First-principles data

We ran DFT-PBEsol on Mn₄Se₃S in P4̄3m (remark: not the ground state; without LO-TO splitting) and found that its maximum zone-center phonon frequency (no LO-TO splitting) is 283 cm^-1. We ran PET-OMat-S (machine-learned potential) on Ca₃NbFe₂S₉ in P3̄m1 (remark: without LO-TO splitting) and found that its maximum zone-center phonon frequency (no LO-TO splitting) is 411 cm^-1. We ran DFT-PBEsol on NbZn₂In in P4/mmm (remark: without LO-TO splitting) and found that its maximum zone-center phonon frequency (no LO-TO splitting) is 233 cm^-1. We ran PET-OMAD-S+D3(BJ) (machine-learned potential) on Sc₄Sb₂Se₉ in Cm (remark: without LO-TO splitting) and found that its maximum zone-center phonon frequency (no LO-TO splitting) is 287 cm^-1. We ran r2SCAN+D3(BJ)-ATM on C₇H₄F₂Se in P2₁/m (remark: without LO-TO splitting) and found that its maximum zone-center phonon frequency (no LO-TO splitting) is 3189 cm^-1. When MgZrTe2 in P63/mmc is calculated with SOGGA11 (remark: without LO-TO splitting), the maximum zone-center phonon frequency (no LO-TO splitting) is 291 cm^-1. We ran DFT-PBEsol on Cs₂CaCu₂S₄ in C2/m (remark: without LO-TO splitting) and found that its maximum zone-center phonon frequency (no LO-TO splitting) is 290 cm^-1. We ran EAM (force field) on Co₂PdPt₂ in C2/m (remark: without LO-TO splitting) and found that its maximum zone-center phonon frequency (no LO-TO splitting) is 248 cm^-1.